Relaxed structures from a DFT study of Si on C's site near the interface of SiO2 on the polar faces of 4H-SiC (model 3)

They can include metastable forms and reference structures, such as a clean host or a free molecule. Learned potentials proposed many of the starting structures, and made any amorphous part.

A periodic cell (C181H16O124Si239), relaxed in HSE06:
560
Lattice="10.6704 11.089 0 -11.524 11.089 0 -0.2774 0.1456 26.3739" pbc="T T T"
C 4.116 4.498 0.59
C 3.268 7.491 0.58
C 3.687 15.583 0.615
C 2.846 18.571 0.591
C 0.034 0.055 0.749
C 1.948 2.183 0.735
C -0.975 3.014 0.734
C 1.142 5.22 0.735
C 6.309 6.715 0.747
C -5.591 9.642 0.684
C 5.505 9.657 0.671
C -3.491 11.873 0.669
C 7.604 11.882 0.671
C -6.499 12.612 0.691
C 4.599 12.618 0.708
C -1.391 14.096 0.722
C -4.39 14.853 0.665
C 6.7 14.854 0.686
C -1.808 5.969 0.795
C -4.791 6.709 0.77
C 0.33 8.173 0.797
C -2.587 8.98 0.817
C 8.51 8.985 0.804
C -8.689 10.413 0.832
C 2.409 10.413 0.836
C -0.39 11.141 0.753
C 1.529 13.271 0.755
C 0.725 16.309 0.751
C -2.227 17.057 0.785
C -0.095 19.262 0.793
Si 2.853 5.741 1.244
Si -7.821 13.839 1.215
Si 3.283 13.84 1.246
Si 0.72 3.499 1.337
Si -2.255 4.244 1.326
Si -6.09 7.94 1.308
Si 5.009 7.951 1.283
Si -6.913 10.884 1.281
Si 4.183 10.889 1.286
Si -1.753 12.351 1.276
Si 9.341 12.355 1.279
Si -4.786 13.112 1.293
Si 6.306 13.117 1.315
Si 0.299 14.585 1.342
Si -2.672 15.328 1.303
Si -5.679 16.073 1.286
Si 5.414 16.071 1.312
Si 2.434 16.829 1.272
Si -3.495 18.301 1.329
Si -0.112 6.456 1.37
Si -3.074 7.205 1.352
Si 2.025 8.661 1.375
Si -0.871 9.446 1.413
Si -3.923 10.181 1.369
Si 7.173 10.187 1.363
Si -0.534 17.546 1.369
Si 1.6 19.748 1.373
Si -1.298 20.536 1.407
Si -9.902 11.635 1.619
Si 1.196 11.634 1.627
C 2.867 5.73 3.149
C -7.818 13.845 3.136
C 0.741 3.499 3.229
C -2.247 4.237 3.218
C -3.085 7.215 3.234
C -6.093 7.941 3.201
C 5.007 7.957 3.172
C -3.932 10.159 3.24
C 7.163 10.166 3.236
C -6.932 10.887 3.195
C 4.165 10.892 3.199
C -1.796 12.363 3.2
C 9.3 12.365 3.201
C -4.792 13.101 3.175
C 6.298 13.111 3.202
C 3.293 13.851 3.17
C 0.32 14.586 3.232
C -2.661 15.318 3.191
C -5.669 16.07 3.179
C 5.427 16.069 3.199
C 2.455 16.821 3.181
C -3.506 18.318 3.207
C -0.105 6.459 3.252
C 2.036 8.667 3.26
C -0.923 9.426 3.287
C -0.526 17.549 3.251
C 1.611 19.755 3.259
C -1.349 20.517 3.282
C -9.914 11.633 3.409
C 1.185 11.632 3.416
Si 2.454 4.003 3.815
Si -3.526 5.475 3.838
Si 4.557 6.238 3.776
Si -4.379 8.43 3.848
Si 6.72 8.434 3.836
Si -5.225 11.383 3.841
Si 5.871 11.388 3.847
Si -3.087 13.598 3.825
Si 8.009 13.598 3.837
Si -6.099 14.317 3.764
Si 5.007 14.345 3.821
Si 2.031 15.092 3.829
Si -3.922 16.573 3.785
Si 4.153 17.305 3.834
Si 0.307 1.794 3.905
Si -0.537 4.737 3.86
Si 1.603 6.945 3.866
Si -1.377 7.697 3.88
Si -7.358 9.17 3.861
Si 3.739 9.174 3.857
Si 0.765 9.886 3.948
Si -2.221 10.652 3.873
Si 8.877 10.653 3.871
Si -8.184 12.136 3.879
Si 2.914 12.14 3.888
Si -0.118 12.882 3.908
Si -0.958 15.824 3.855
Si 1.181 18.034 3.871
Si -1.799 18.788 3.873
Si 0.339 20.975 3.941
C -6.096 14.299 5.643
C 2.459 4.001 5.724
C -3.523 5.474 5.733
C 4.548 6.252 5.651
C -4.38 8.424 5.739
C 6.719 8.429 5.734
C -5.223 11.376 5.734
C 5.872 11.385 5.74
C -3.089 13.6 5.728
C 8.009 13.6 5.735
C 5.015 14.346 5.719
C 2.038 15.092 5.73
C -0.946 15.827 5.749
C -3.905 16.577 5.662
C 4.158 17.306 5.729
C 0.318 1.788 5.785
C -0.529 4.74 5.753
C 1.602 6.953 5.759
C -1.384 7.697 5.768
C -7.36 9.174 5.755
C 3.736 9.181 5.752
C 0.759 9.901 5.82
C -2.231 10.647 5.764
C 8.868 10.648 5.763
C -8.199 12.131 5.766
C 2.899 12.139 5.771
C -0.108 12.877 5.787
C 1.184 18.041 5.762
C -1.802 18.788 5.764
C 0.334 20.989 5.812
Si -5.664 16.072 6.059
Si -4.799 13.103 6.339
Si 6.296 13.112 6.348
Si -2.654 15.329 6.347
Si 5.437 16.073 6.348
Si 0.754 3.514 6.384
Si -2.237 4.242 6.355
Si 2.878 5.721 6.367
Si -0.104 6.467 6.386
Si -3.094 7.198 6.366
Si -6.086 7.936 6.37
Si 5.011 7.943 6.363
Si 2.04 8.669 6.41
Si -0.956 9.414 6.412
Si -3.942 10.141 6.368
Si 7.155 10.15 6.369
Si -6.927 10.894 6.381
Si 4.168 10.901 6.381
Si -9.916 11.638 6.401
Si 1.183 11.643 6.405
Si -1.811 12.372 6.383
Si 9.285 12.373 6.382
Si -7.79 13.86 6.361
Si 3.316 13.866 6.368
Si 0.338 14.603 6.383
Si 2.46 16.812 6.374
Si -0.523 17.554 6.386
Si -3.514 18.295 6.359
Si 1.614 19.758 6.408
Si -1.378 20.506 6.409
C -2.231 4.246 8.236
C -3.093 7.195 8.248
C -4.781 13.027 8.229
C 6.295 13.112 8.23
C 3.314 13.87 8.248
C -2.57 15.318 8.235
Si -5.67 16.075 8.209
C 5.434 16.075 8.233
C -3.454 18.347 8.249
C 0.751 3.511 8.275
C 2.807 5.743 8.267
C -0.122 6.484 8.276
C -6.091 7.931 8.258
C 4.987 8.008 8.26
C 2.032 8.677 8.3
C -0.954 9.417 8.302
C -3.934 10.106 8.255
C 7.158 10.15 8.258
C -6.935 10.886 8.265
C 4.153 10.923 8.262
C -9.933 11.625 8.294
C 1.181 11.644 8.298
C -1.8 12.361 8.26
C 9.289 12.369 8.257
C -7.843 13.806 8.251
C 0.369 14.597 8.271
C 2.458 16.817 8.264
C -0.511 17.565 8.279
C 1.61 19.762 8.297
C -1.36 20.523 8.299
Si -3.944 3.755 8.832
Si 2.008 2.247 8.919
Si -0.958 3.002 8.873
Si 1.13 5.253 8.913
Si -1.815 5.978 8.878
Si -4.794 6.711 8.865
Si 3.301 7.442 8.934
Si 0.325 8.196 8.945
Si -2.652 8.897 8.92
Si -5.652 9.65 8.883
Si 5.429 9.706 8.884
Si -8.641 10.398 8.917
Si 2.457 10.406 8.917
Si -0.53 11.141 8.93
Si 10.563 11.147 8.931
Si -3.502 11.819 8.861
Si 7.583 11.878 8.859
Si -6.522 12.618 8.881
Si 4.577 12.641 8.87
Si 1.632 13.369 8.919
Si -1.325 14.08 8.874
Si -4.19 14.672 8.903
Si 3.726 15.583 8.886
Si 0.761 16.328 8.912
Si -2.215 17.07 8.889
Si 2.879 18.528 8.921
Si -0.093 19.287 8.945
Si -3.046 20.037 8.92
Si 3.917 4.42 8.985
Si 6.37 6.947 8.951
C -3.937 3.756 10.694
C -4.783 6.716 10.741
C -3.517 11.846 10.735
C 7.576 11.861 10.73
C -4.33 14.813 10.75
C -0.115 0.066 10.841
C -0.953 2.992 10.751
C 4.098 4.478 10.85
C 1.162 5.245 10.816
C -1.785 5.983 10.762
C 6.33 6.76 10.806
C 3.299 7.431 10.845
C -2.641 8.899 10.833
C -5.655 9.649 10.769
C 5.439 9.662 10.77
C -8.643 10.406 10.812
C 2.455 10.407 10.811
C -0.539 11.152 10.84
C -6.53 12.627 10.766
C 4.566 12.63 10.753
C -9.488 13.371 10.83
C 1.624 13.378 10.826
C -1.363 14.077 10.754
C 3.716 15.581 10.778
C 0.75 16.332 10.811
C -2.208 17.072 10.776
C 2.87 18.523 10.831
C -3.061 20.002 10.835
C 0.335 8.21 10.866
C -0.09 19.301 10.866
Si -2.219 4.247 11.305
Si -5.225 4.987 11.298
Si -4.797 13.092 11.305
Si 6.294 13.113 11.275
Si -2.624 15.331 11.332
Si -5.652 16.076 11.282
Si 0.733 3.516 11.411
Si -3.078 7.156 11.433
Si -6.076 7.918 11.387
Si 5.016 7.939 11.417
Si -3.942 10.131 11.387
Si 7.155 10.143 11.384
Si -6.926 10.891 11.394
Si 4.168 10.9 11.392
Si -9.922 11.645 11.442
Si 1.18 11.65 11.437
Si -1.854 12.379 11.427
Si 9.238 12.383 11.424
Si 0.32 14.606 11.412
Si 2.847 5.709 11.51
Si -0.096 6.482 11.465
Si -9.047 8.698 11.494
Si 2.048 8.7 11.496
Si -0.949 9.437 11.514
Si -7.779 13.854 11.502
Si 3.336 13.872 11.468
Si 2.445 16.794 11.474
Si -0.511 17.57 11.465
Si -3.486 18.262 11.466
Si -1.372 20.531 11.518
C -2.189 4.259 13.125
C -5.241 4.991 13.111
C -4.809 13.078 13.109
C 6.289 13.09 13.083
C -2.605 15.348 13.148
C -5.668 16.081 13.106
C 0.707 3.524 13.292
C -6.069 7.883 13.26
C 5.021 7.894 13.282
C -3.957 10.108 13.26
C 7.14 10.114 13.257
C -6.907 10.884 13.278
C 4.188 10.891 13.275
C -9.918 11.682 13.324
C 1.179 11.687 13.318
C 9.181 12.396 13.348
C 0.287 14.615 13.29
C -0.066 6.496 13.382
C -3.072 7.107 13.356
C -9.014 8.727 13.431
C 2.078 8.732 13.433
C -1.914 12.395 13.352
C 3.371 13.878 13.447
C 2.439 16.771 13.434
C -0.484 17.585 13.384
C -3.488 18.203 13.383
C 2.854 5.687 13.46
C -0.944 9.466 13.473
C -7.732 13.868 13.471
C -1.368 20.556 13.477
Si 0.236 1.801 13.837
Si -2.816 2.661 13.847
Si -4.356 8.351 13.835
Si 6.741 8.36 13.846
Si -5.2 11.417 13.781
Si 5.897 11.428 13.764
Si -0.188 12.894 13.837
Si -0.585 4.769 13.886
Si -3.562 5.267 13.868
Si 4.634 6.144 13.861
Si -8.165 12.111 13.928
Si 2.933 12.122 13.915
Si -3.241 13.749 13.861
Si -5.875 14.396 13.884
Si 5.224 14.395 13.877
Si -1.001 15.86 13.894
Si -3.988 16.358 13.874
Si 4.207 17.23 13.857
Si 2.383 3.917 14.05
Si 1.641 7.01 14.046
Si -1.388 7.69 14.009
Si -7.239 9.162 13.963
Si 3.851 9.173 13.973
Si -2.32 10.665 13.992
Si 8.776 10.668 13.993
Si 1.965 15.009 14.037
Si 1.226 18.092 14.037
Si -1.801 18.781 14.024
Si -10.291 9.999 14.068
Si 0.804 10.004 14.065
C -3.935 3.735 15.089
C -4.365 14.829 15.097
O 0.081 1.871 15.447
O -5.074 11.629 15.396
O 6.023 11.65 15.378
O -0.338 12.97 15.448
O -0.886 4.845 15.518
O 4.87 5.94 15.469
H -1.41 7.662 15.491
O -4.384 8.246 15.459
O 6.707 8.269 15.469
O -8.108 11.923 15.548
O 2.99 11.941 15.537
O -1.299 15.939 15.524
O 4.428 17.021 15.467
H -1.801 18.759 15.506
O -6.858 9.136 15.593
O 4.226 9.156 15.602
O -2.635 10.675 15.626
O 8.456 10.685 15.626
O 2.037 3.636 15.677
O 1.743 7.219 15.682
O -10.093 10.248 15.713
O 1.008 10.26 15.709
O 1.624 14.732 15.668
O 1.341 18.289 15.676
H -3.932 3.728 16.173
H -4.366 14.828 16.181
Si 7.108 11.108 16.443
Si 0.998 2.649 16.516
Si -5.535 8.734 16.484
Si 5.551 8.755 16.49
Si -3.979 11.089 16.452
Si 0.585 13.748 16.512
Si -9.14 11.258 16.597
Si 1.965 11.269 16.589
Si -0.583 4.89 17.103
Si 4.715 6.054 17.062
Si -1.002 15.984 17.108
Si 4.288 17.129 17.062
Si 1.859 6.766 17.231
Si 1.441 17.855 17.232
O -4.782 9.932 17.275
O 6.3 9.96 17.273
O -9.836 12.538 17.332
O 1.273 12.548 17.329
O -0.013 3.43 17.506
O 0.601 5.862 17.513
O 3.18 5.892 17.47
O -5.869 7.52 17.494
O 5.219 7.537 17.498
O -3.602 12.271 17.465
O 7.477 12.296 17.451
O -0.421 14.528 17.508
O 0.173 16.966 17.516
O 2.756 16.974 17.486
O -8.393 10.538 17.818
O 2.712 10.545 17.81
O 5.079 15.937 17.788
O -6.02 15.953 17.791
O -1.766 5.505 18.027
O -2.192 16.594 18.026
O 1.826 7.855 18.423
O 1.403 18.948 18.423
Si 7.179 12.75 18.949
Si -3.914 12.75 18.953
O -4.487 14.258 18.98
O 6.62 14.263 19.006
Si -5.792 15.186 19.191
Si 5.309 15.188 19.198
Si -1.472 6.287 19.445
O -0.583 7.659 19.427
Si -8.521 10.539 19.43
Si 2.586 10.539 19.422
Si -1.894 17.37 19.446
O -1.008 18.743 19.435
O -7.048 14.261 19.62
O 4.054 14.265 19.635
Si 0.914 8.228 19.721
O -4.985 11.77 19.683
O 6.102 11.772 19.674
Si 0.491 19.311 19.725
O -9.938 9.832 19.847
O 1.165 9.837 19.837
O -2.524 12.701 19.781
O 8.575 12.663 19.762
O -7.266 9.63 19.922
O 3.838 9.622 19.91
O -2.923 6.713 19.987
O -3.345 17.785 20.001
O -8.463 12.036 20.062
O 2.647 12.033 20.062
O -5.095 5.225 20.323
O -5.52 16.298 20.327
O -0.702 5.198 20.378
O -1.113 16.271 20.36
O -5.225 7.875 20.502
O 5.873 7.858 20.513
Si -4.32 6.567 20.77
Si -7.673 13.275 20.753
Si 3.43 13.271 20.762
Si -4.745 17.638 20.78
Si -6.32 8.942 21.036
Si 4.78 8.936 21.03
O 1.36 7.635 21.171
O 0.943 18.714 21.172
Si -5.24 11.693 21.292
Si 5.86 11.689 21.285
Si 8.642 12.745 21.367
Si -2.468 12.783 21.386
O -5.508 10.164 21.743
O 5.593 10.158 21.733
O -6.495 12.632 21.661
O 4.609 12.628 21.667
O -8.591 14.154 21.742
O -1.637 3.145 21.794
Si -0.741 4.476 21.82
O 2.509 14.141 21.757
O -2.1 14.278 21.824
Si -1.162 15.586 21.819
O -7.278 8.135 22.044
O 3.812 8.145 22.041
O 9.697 11.704 21.993
O -1.401 11.753 22.01
O -3.919 12.334 21.974
O 7.187 12.319 21.962
O 2.797 5.714 22.09
O 2.375 16.789 22.095
O -3.974 6.397 22.345
Si 2.471 7.29 22.296
Si 2.053 18.366 22.299
O 0.706 4.153 22.428
O 0.277 15.23 22.427
O -4.404 17.456 22.355
Si 2.305 4.266 22.613
Si 1.875 15.344 22.622
O -1.481 5.483 22.819
O -1.867 16.651 22.787
O 8.775 9.602 23.263
O -2.346 9.65 23.275
Si -2.857 5.999 23.429
Si 9.506 11.036 23.443
Si -3.267 17.068 23.424
Si -1.594 11.073 23.454
O 2.022 7.612 23.855
O 1.609 18.678 23.863
O -11.222 11.031 24.118
O -0.126 11.047 24.124
O 2.716 4.195 24.193
O 2.27 15.278 24.207
O -2.4 7.286 24.273
O -2.894 18.345 24.32
Si -3.018 8.739 24.43
Si -3.461 19.823 24.427
O -3.411 4.977 24.52
O -4.621 8.607 24.546
O 6.457 8.659 24.52
O -2.499 11.933 24.469
O 8.59 11.885 24.455
O -3.741 15.962 24.472
O -6.24 15.242 24.6
O 4.824 15.159 24.634
O -7.115 9.088 24.695
O 3.965 9.122 24.688
O -5.127 11.082 24.674
O 5.939 11.141 24.677
O -4.422 13.498 24.67
O 6.777 13.549 24.669
O 4.073 6.416 24.756
O 3.659 17.472 24.771
Si 3.17 7.744 25.047
Si 3.918 4.833 25.098
Si -7.914 7.714 25.056
Si 3.48 15.892 25.119
Si -5.697 9.657 25.206
Si 5.383 9.701 25.192
Si -3.936 12.073 25.194
Si 7.168 12.092 25.191
Si -4.769 14.959 25.187
Si 6.317 14.97 25.21
Si -10.707 11.485 25.568
Si 0.397 11.486 25.576
O 1.346 1.97 25.713
O 0.942 13.054 25.73
O -2.537 9.413 25.808
O 8.554 9.419 25.797
O -9.355 10.561 25.799
O 1.742 10.553 25.803
H -1.219 3.182 26.011
H 0.793 5.355 26.012
H -5.049 6.853 26.049
H 6.049 6.862 26.026
H -6.768 12.731 25.967
H 4.327 12.748 25.984
H -1.621 14.255 25.999
H 0.395 16.447 26.027
H -2.056 6.133 26.08
H 0.05 8.331 26.074
H -2.464 17.225 26.07
H -0.373 19.419 26.071
